First-principles data

TM gives ScSi2NbO8 (I-4m2) a ΔE_f of -3.01 eV per atom.